Simulation summary

Formula, Case, Method, Remark, Result
"amorphous MoO3 with an OH density of 4.1 nm⁻², as a model of native Mo oxide", "bis(ethylcyclopentadienyl)ruthenium adsorbed on a full inhibitor layer of pyridine (bound by pyridine → C5H4N* + H*; 2.0 per nm²), less one molecule per cell,, 1.46 nm² supercell", r2SCAN+rVV10, not checked against measurements; one patch of a glass that a learned potential made, "adsorption energy of the intact molecule, negative when bound -0.98 eV"
"Ru(0001), with a quarter layer of O in hcp hollows (2×2)", "reaction HfCl4 → HfCl3* + Cl* at a full inhibitor layer of butanethiol (bound by BuSH → C4H9S* + ½ H2; 5.7 per nm²), 1.76 nm² cell", r2SCAN+rVV10, "the inhibitors move aside, over an unknown barrier", length of the reacting Hf–Cl bond in the transition-state structure 3.17 Å; length of the reacting Hf–O bond in the transition-state structure 2.06 Å; length of the reacting Cl–Ru bond in the transition-state structure 2.44 Å
hydrogen-terminated 4H-SiC(0001) surface with one H bonded to each topmost Si, "reaction Si-H* + Mo(PhEt)2 → Si-Mo(PhEt)(PhEt·H)* (Mo(PhEt)2 = bis(ethylbenzene)molybdenum), surface cell area 0.98 nm², p = 10 Pa", transition-state theory on optB88-vdW//r2SCAN+rVV10, "r2SCAN+rVV10 missed its lab check on sticking probabilities; a higher saddle may lie on the way; a lower path may exist; a structure isn't fully relaxed; crowded by its periodic images; on the hexagonally stacked one of this polytype's two terraces; other bonds change too; the product can fall back, so it assumes a further step that takes 1 s; with estimated vibrations", "log10(r_net / s⁻¹) per site at 150 °C, competing reactions neglected -37.5; log10(r_net / s⁻¹) per site at 250 °C, competing reactions neglected -33.0; log10(r_net / s⁻¹) per site at 350 °C, competing reactions neglected -29.9; log10(r_net / s⁻¹) per site at 450 °C, competing reactions neglected -27.7"
a-HfO2 with an OH site density of 6.7 sites/nm², "reaction [C6H6N]* + HfCp(OMe)3 → OMe* + [C6H6N]Hf(C5H5)(OMe)2 (HfCp(OMe)3 = (cyclopentadienyl)trimethoxohafnium) at a full inhibitor layer of aniline (bound by aniline + OH* → C6H6N* + H2O; 4.2 per nm²), 1.19 nm² supercell", r2SCAN+rVV10, one patch of a glass that a learned potential made, net Bader charge of the reacting N atom at the TS -1.31 e; net Bader charge of the reacting O atom at the TS -1.23 e
bare Co(0001) surface, "reaction CoCp2 → Co(C5H5)* + C5H5* (CoCp2 = bis(cyclopentadienyl)cobalt) at a full inhibitor layer of acetic acid (bound by AcOH → C2H3O2* + ½ H2; 6.8 per nm²), surface cell area 1.47 nm², p = 10 Pa", transition-state theory on rev-vdW-DF2//r2SCAN+rVV10, "not checked against measurements; a structure isn't fully relaxed; a surface atom is drawn up, over an unknown barrier; from a constrained structure, not a true saddle; its electronic state is in doubt; with estimated vibrations", log10 of the forward rate constant from the adsorbed state (s⁻¹) at 250 °C -31.6
"Si(100)-(2×1), with one H on each dimer atom", "reaction NiCp2 → NiC10H10* (in which the surface's Si-Si bond parts; NiCp2 = bis(cyclopentadienyl)nickel), 1.18 nm² cell", r2SCAN+rVV10, not checked against measurements, "reaction energy with the products still adsorbed, referenced to the separated reactants -0.82 eV"
bare Cu(111) surface, "reaction AlEt3 → AlEt2* + Et* (AlEt3 = triethylaluminium) at a full inhibitor layer of aniline (bound by aniline → C6H6N* + ½ H2; 5.4 per nm²), less one molecule per cell,, 1.48 nm² supercell", r2SCAN+rVV10, "not checked against measurements; from a constrained structure, not a true saddle", "ETS relative to the separated reactants 2.31 eV; activation energy from the adsorbed state 3.04 eV; ETS(inhibited) − ETS(uninhibited), each at its best site 3.62 eV"
α-cristobalite SiO2(101) with 4.9 Si-H per nm², "tetrakis(ethylmethylamido)hafnium adsorbed, 1.63 nm² cell", transition-state theory on r2SCAN+rVV10, not checked against measurements, log10 of the rate constant for non-dissociative desorption in s⁻¹ at 150 °C 12.0
bare W(110) surface, "HfCl4 adsorbed on a full inhibitor layer of (tert-butyl)(dimethylamino)dimethylsilane (bound by SiMe2(tBu)(NMe2) → SiC8H20N* + ½ H2; 2.0 per nm²), 1.48 nm² supercell", transition-state theory on optB88-vdW//r2SCAN+rVV10, not checked against measurements; it binds more strongly between the inhibitors; rates may be too high at low temperature; with estimated vibrations, activation energy of non-dissociative desorption at 250 °C (Arrhenius) 0.54 eV; log10 of the rate constant for non-dissociative desorption in s⁻¹ at 150 °C 10.0; log10 of the rate constant for non-dissociative desorption in s⁻¹ at 250 °C 11.3; log10 of the rate constant for non-dissociative desorption in s⁻¹ at 350 °C 12.1
clean TiN (100) facet, "reaction [CH3O]* + Mo(CO)6 → [CH3O]Mo(CO)5* + CO at a full inhibitor layer of trimethoxy(phenyl)silane (bound by SiPh(OMe)3 → SiC8H11O2* + CH3O*; 1.1 per nm²), 1.78 nm² supercell", optB88-vdW//r2SCAN+rVV10, not checked against measurements, "reaction energy with the products still adsorbed, referenced to the separated reactants 0.38 eV"
bare Mo(110) surface, "reaction [C6H12BO2]* + MoCl5 → Cl* + [C6H12BO2]MoCl4* at a full inhibitor layer of pinacolborane (bound by HBpin → BC6H12O2* + ½ H2; 2.6 per nm²), 1.54 nm² supercell", optB88-vdW//r2SCAN+rVV10, not checked against measurements; the top is only an upper limit; the top may be a constrained point on the way into the layer, ETS relative to the separated reactants -0.73 eV
bare TiC(100), "reaction MoOCl4 → MoOCl3* + Cl*, 1.21 nm² cell", RPBE//r2SCAN+rVV10, not checked against measurements, "reaction energy with the products still adsorbed, referenced to the separated reactants -1.66 eV"
OH-terminated wurtzite ZnO(0001) with a bridging hydroxyl density of 5.6 nm⁻², "tetrakis(ethylmethylamido)hafnium adsorbed, 1.08 nm² supercell", optB88-vdW//r2SCAN+rVV10, not checked against measurements; includes a rearrangement of the surface; the polar slab has an unscreened field, "adsorption energy of the intact molecule, negative when bound -3.23 eV"
amorphous Al2O3 with 7.2 OH per nm², "diethylzinc adsorbed on a full inhibitor layer of (dimethylamino)trimethylsilane (bound by SiMe3(NMe2) + H* → SiC3H9* + C2H7N; 2.7 per nm²), 1.11 nm² cell", optB88-vdW//r2SCAN+rVV10, not checked against measurements; one patch of a glass that a learned potential made; the slab has a lower form, "adsorption energy of the intact molecule, negative when bound -0.88 eV"
disordered RuO2 adlayer on Ru(0001) with surface OH coverage of 3.8 per nm² (model of native RuOx on Ru), "reaction Hf(NEtMe)4 → C12H31HfN4* + H* (by C-H scission; Hf(NEtMe)4 = tetrakis(ethylmethylamido)hafnium), 1.57 nm² supercell", r2SCAN+rVV10, not checked against measurements; one patch of a glass that a learned potential made, "reaction energy with the products still adsorbed, referenced to the separated reactants -3.07 eV"
pristine C54-TiSi2(001), "H2O adsorbed on a full inhibitor layer of butanethiol (bound by BuSH → C4H9S* + H*; 5.1 per nm²), surface cell area 1.57 nm², p = 10 Pa", transition-state theory on rev-vdW-DF2//r2SCAN+rVV10, r2SCAN+rVV10 missed its lab check on layers' densities and losses; the slab has a lower form, "lg θeq for molecular adsorption at 250 °C, with no reactions considered -9.7"
amorphous Si3N4 with 4.3 NH2 and 4.3 NH per 100 Å² of surface, "reaction [C6H12BO2]* + Ru(tmm)(CO)3 → [C6H12BO2]Ru(tmm)(CO)2* + CO (Ru(tmm)(CO)3 = tricarbonyl(trimethylenemethane)ruthenium) at a full inhibitor layer of pinacolborane (bound by HBpin + H* → BC6H12O2* + H2; 1.7 per nm²), surface cell area 1.16 nm², p = 10 Pa", transition-state theory on rev-vdW-DF2//r2SCAN+rVV10, not checked against measurements; its edge-sharing tetrahedra may be unusually reactive; one patch of a glass that a learned potential made; the slab has a lower form; with estimated vibrations, "log10(r_net / s⁻¹) per site at 150 °C, competing reactions neglected -22.3; log10(r_net / s⁻¹) per site at 250 °C, competing reactions neglected -18.1; log10(r_net / s⁻¹) per site at 350 °C, competing reactions neglected -15.2"
H-terminated Si0.5Ge0.5(100)-(2×1) (one H per dimer atom), "reaction PH2(tBu) → PH(tBu)* + H* (PH2(tBu) = (tert-butyl)phosphine), 1.22 nm² supercell", optB88-vdW//r2SCAN+rVV10, not checked against measurements; one random arrangement of the alloy, "reaction energy with the products still adsorbed, referenced to the separated reactants -0.55 eV"